First-principles data

monoclinic HfO2 (P21/c), Ba on Hf's site next to F on O's site, charge 0, spin 1/2, on the O site with 3 Hf at a mean 2.08 Å, about C1 symmetry, nucleus: O with 3 Hf at 2.00 to 2.88 Å, 1 O at 2.04 Å and 1 Ba at 2.45 Å, 2.04 Å from the atom with the most spin by HSE (remark: this charge is never the stable one) -> isotropic part of the ¹⁷O hyperfine tensor -67.0 MHz, axial component of the ¹⁷O hyperfine tensor, (A∥ − A_iso)/2 -73.0 MHz, ¹⁷O nuclear quadrupole coupling e²Qq/h -6.39 MHz, asymmetry parameter of the electric-field-gradient (EFG) tensor 0.35, integrated spin magnetization in the atom's Voronoi volume 0.431 electrons, s contribution to the site's PAW-sphere spin magnetisation 0.011 electrons
monoclinic ZrO2 (P21/c), Ba on Zr's site, charge -1, spin 1/2, about C1 symmetry, nucleus: O with 3 Zr at 2.06 to 2.14 Å, 2.7 Å from the atom with the most spin by r²SCAN on HSE06 geometries (remark: this charge is never the stable one; in a test radical the isotropic part was over 25% off the all-electron value) -> isotropic part of the ¹⁷O hyperfine tensor -6.48 MHz, axial component of the ¹⁷O hyperfine tensor, (A∥ − A_iso)/2 -4.43 MHz
alpha-Al2O3 (R-3c), Zr on Al's site next to interstitial H, charge -1, spin 1/2, about C1 symmetry, nucleus: O with 3 Al at 1.82 to 1.92 Å and 1 Zr at 2.07 Å, 2.07 Å from the atom with the most spin by PBEsol on HSE06 geometries -> isotropic part of the ¹⁷O hyperfine tensor 2.82 MHz, axial component of the ¹⁷O hyperfine tensor, (A∥ − A_iso)/2 -4.86 MHz, ¹⁷O nuclear quadrupole coupling e²Qq/h 2.50 MHz, integrated spin magnetization in the atom's Voronoi volume 0.047 electrons
HfZrO4 (Pc), chromium-on-hafnium substitution, polar orthorhombic phase, Hf and Zr in alternate (001) planes, charge -1, spin 3/2, about C1 symmetry, nucleus: O with 2 Zr at 2.08 to 2.21 Å, 1 Cr at 2.21 Å and 1 Hf at 2.24 Å, 2.21 Å from the atom with the most spin by DD-PBE0 on HSE06 geometries -> isotropic part of the ¹⁷O hyperfine tensor -2.81 MHz, axial component of the ¹⁷O hyperfine tensor, (A∥ − A_iso)/2 -0.79 MHz, ¹⁷O nuclear quadrupole coupling e²Qq/h -1.77 MHz, integrated spin magnetization in the atom's Voronoi volume 0.015 electrons